Calculated properties

1. abstraction SnCl4(g) + SiCl3(g) → SnCl3(g) + SiCl4(g): ωB97X-D3(BJ) Hirshfeld charge on the Sn in the first product 0.51 e, Si-Cl distance (new bond in the second product) 2.02 Å, Si-Cl Mayer bond order (new bond in the second product) 1.25, Hirshfeld charge on the Si in the second product 0.34 e